DFT results

Q: What does r²SCAN with HSE06 band edges give for interstitial H in KZr(HPO4)(PO4) (space group P2/c)?
A: The transition level above valence band (+1/-1) is 4.00 eV and the transition level below conduction band (+1/-1) is 2.18 eV.

Task: estimate the r²SCAN with HSE06 band edges result for a missing strontium atom in Zn2SrBaO2Se2 (space group No. 156) (remark: further charges may be stable).
Answer: transition level above valence band (+4/-1) 0.90 eV, transition level below conduction band (+4/-1) 2.23 eV, transition level above valence band (-1/-2) 1.29 eV and transition level below conduction band (-1/-2) 1.84 eV

Q: What does hybrid DFT (HSE06) give for interstitial Bi in BiSb3Te6 (space group Cm) (remark: further charges may be stable)?
A: The transition level above valence band (+3/+1) is 0.42 eV, the transition level below conduction band (+3/+1) is 0.09 eV, the transition level above valence band (+1/-1) is 0.44 eV and the transition level below conduction band (+1/-1) is 0.08 eV.

Task: estimate the hybrid DFT (HSE06) result for F on S's site in Cu2HgSiTeS3 (space group Cm) (site 4b at 0.35 0.28 0.21).
Answer: transition level above valence band (+1/-1) 1.08 eV and transition level below conduction band (+1/-1) 0.12 eV

Task: estimate the hybrid DFT (HSE06) result for substitutional magnesium on the gallium site in GaZnCuSe3 (space group No. 8).
Answer: transition level above valence band (0/-1) 0.04 eV and transition level below conduction band (0/-1) 1.15 eV

Task: estimate the r²SCAN with HSE06 band edges result for a niobium-on-zinc antisite in Nb2ZnBa3O9 (space group No. 164) (remark: further charges may be stable).
Answer: transition level above valence band (+3/+2) 3.82 eV, transition level below conduction band (+3/+2) 0.53 eV, transition level above valence band (+2/0) 3.87 eV and transition level below conduction band (+2/0) 0.49 eV

Q: What does hybrid DFT (HSE06) give for interstitial hydrogen in Cu3PSe3S (space group No. 8)?
A: The transition level above valence band (+1/-1) is 0.49 eV and the transition level below conduction band (+1/-1) is 0.64 eV.

Q: What does hybrid DFT (HSE06) give for a missing hafnium atom in AlPd2Hf2Sb (space group No. 122) (remark: further charges may be stable)?
A: The transition level above valence band (-1/-2) is 0.45 eV, the transition level below conduction band (-1/-2) is 0.23 eV, the transition level above valence band (-2/-3) is 0.50 eV, the transition level below conduction band (-2/-3) is 0.19 eV, the transition level above valence band (-3/-4) is 0.68 eV and the transition level below conduction band (-3/-4) is 0.01 eV.

Task: estimate the DD-RSH-CAM result for a missing oxygen atom in Na3VO4·3H2O (space group No. 146) (3a site at (0, 0, 0.81)) (remark: further charges may be stable).
Answer: transition level above valence band (+2/+1) 4.76 eV, transition level below conduction band (+2/+1) 3.88 eV and transition level above valence band (+1/0) 5.52 eV

Q: What does r²SCAN with HSE06 band edges give for substitutional nickel on the zirconium site in ferroelectric orthorhombic ZrO2 (remark: further charges may be stable)?
A: The transition level above valence band (+2/0) is 1.10 eV and the transition level below conduction band (+2/0) is 4.39 eV.

Q: What does DD-RSH-CAM give for Sn on Bi's site in Bi2MgSe4 (space group R-3m) (remark: further charges may be stable)?
A: The transition level above valence band (+1/-1) is 0.49 eV and the transition level below conduction band (+1/-1) is 0.72 eV.

Q: What does r²SCAN with HSE06 band edges give for substitutional aluminum on the silicon site in MgCaSi2O6 (space group No. 15)?
A: The transition level above valence band (+1/0) is 0.18 eV.

Q: What does hybrid DFT (HSE06) give for substitutional barium on the germanium site in zincblende GeSi (remark: further charges may be stable)?
A: The transition level above valence band (0/-1) is 0.39 eV, the transition level below conduction band (0/-1) is 0.71 eV, the transition level above valence band (-1/-2) is 0.71 eV and the transition level below conduction band (-1/-2) is 0.39 eV.

Q: What does DD-RSH-CAM give for interstitial hydrogen in chalcopyrite SnBeAs2?
A: The transition level above valence band (+1/-1) is 0.86 eV and the transition level below conduction band (+1/-1) is 0.47 eV.

Q: What does DD-RSH-CAM give for substitutional sodium on the magnesium site in rocksalt MgO (remark: further charges may be stable; this method failed its lab check on such levels)?
A: The transition level above valence band (+1/0) is 1.37 eV and the transition level below conduction band (+1/0) is 7.20 eV.

Task: estimate the hybrid DFT (HSE06) result for a missing yttrium atom in tetragonal YSF.
Answer: transition level above valence band (-1/-3) 1.22 eV and transition level below conduction band (-1/-3) 1.06 eV

Task: estimate the hybrid DFT (HSE06) result for Fe on Hf's site in amorphous HfO2 (mean over sites) (remark: this method failed its lab check; a learned potential made the glass).
Answer: transition level above valence band (0/-1) 1.29 eV, transition level below conduction band (0/-1) 4.32 eV, transition level above valence band (-1/-2) 3.43 eV and transition level below conduction band (-1/-2) 2.18 eV

Q: What does hybrid DFT (HSE06) give for N on S's site in PtS2 (space group R-3m)?
A: The transition level above valence band (0/-1) is 1.60 eV and the transition level below conduction band (0/-1) is 0.47 eV.

Q: What does hybrid DFT (HSE06) give for a missing nitrogen atom in Zr2HfCa3N6 (space group No. 12) (4i position, fractional coordinates 0.17, 0, 0.06) (remark: further charges may be stable)?
A: The transition level above valence band (+3/+2) is 0.30 eV and the transition level below conduction band (+3/+2) is 1.11 eV.

Q: What does hybrid DFT (HSE06) give for Mn on Ga's site in K6Na3GaSb4 (space group P63/mmc) (remark: further charges may be stable)?
A: The transition level above valence band (0/-1) is 0.70 eV and the transition level below conduction band (0/-1) is 0.68 eV.

Task: estimate the DD-RSH-CAM result for interstitial Rh in RhSbS3 (space group Pnma).
Answer: transition level above valence band (+3/+2) 0.29 eV, transition level below conduction band (+3/+2) 0.88 eV, transition level above valence band (0/-1) 0.66 eV and transition level below conduction band (0/-1) 0.52 eV

Q: What does DD-RSH-CAM give for substitutional selenium on the phosphorus site in Ga2CaP2 (space group No. 194)?
A: The transition level above valence band (+1/0) is 0.59 eV and the transition level below conduction band (+1/0) is 0.17 eV.

Task: estimate the hybrid DFT (HSE06) result for a missing silicon atom in Ag4SiO4 (space group No. 86) (remark: further charges may be stable).
Answer: transition level above valence band (+1/0) 0.62 eV, transition level below conduction band (+1/0) 1.23 eV, transition level above valence band (0/-2) 1.05 eV and transition level below conduction band (0/-2) 0.80 eV

Q: What does hybrid DFT (HSE06) give for a missing indium atom in zincblende InP (remark: further charges may be stable)?
A: The transition level above valence band (+1/-3) is 1.09 eV and the transition level below conduction band (+1/-3) is 0.33 eV.

Task: estimate the hybrid DFT (HSE06) result for a missing oxygen atom paired with substitutional fluorine on the oxygen site in rhombohedral AlLaO3 (space group No. 167).
Answer: transition level above valence band (+3/+2) 3.44 eV, transition level below conduction band (+3/+2) 2.02 eV, transition level above valence band (+2/+1) 3.76 eV and transition level below conduction band (+2/+1) 1.70 eV

Q: What does r²SCAN with HSE06 band edges give for substitutional aluminum on the tin site in SnSrO3 (space group No. 74) (remark: further charges may be stable; The perfect crystal gains by a distortion that a defect or a carrier set off in another calculation, so it is probably unstable at 0 K, and these numbers are for the undistorted form)?
A: The transition level above valence band (+2/0) is 0.77 eV and the transition level below conduction band (+2/0) is 2.70 eV.

Q: What does DD-RSH-CAM give for a missing beryllium atom in Be2GeSiAs4 (space group No. 82) (2a site at (0, 0, 0))?
A: The transition level above valence band (-1/-2) is 0.73 eV and the transition level below conduction band (-1/-2) is 0.56 eV.

Task: estimate the r²SCAN with HSE06 band edges result for Co on Cd's site in Cd5OS4 (space group I-4m2) (site 4e at 0 0 0.22) (remark: further charges may be stable).
Answer: transition level above valence band (+2/+1) 0.02 eV and transition level below conduction band (+2/+1) 1.73 eV

Task: estimate the r²SCAN with HSE06 band edges result for substitutional cobalt on the zinc site in PdZnSr2O5 (space group No. 36) (remark: further charges may be stable).
Answer: transition level above valence band (+3/+1) 0.17 eV

Q: What does r²SCAN with HSE06 band edges give for Co on In's site in orthorhombic LaInO3 (space group Pnma)?
A: The transition level above valence band (+2/+1) is 0.82 eV.

Task: estimate the r²SCAN with HSE06 band edges result for a missing oxygen atom in Ag2SiO3 (space group No. 19) (4a site at (0.1, 0.94, 0.96)) (remark: further charges may be stable).
Answer: transition level above valence band (+2/0) 0.96 eV and transition level below conduction band (+2/0) 1.06 eV

Q: What does DD-RSH-CAM give for a missing tellurium atom in ScCuBaTe2Se (space group No. 63) (remark: further charges may be stable)?
A: The transition level above valence band (+2/0) is 0.87 eV and the transition level below conduction band (+2/0) is 0.35 eV.